Calculated properties

* tetragonal RbMnBeAs2 [I-4m2]: r²SCAN ΔEf -0.49 eV/atom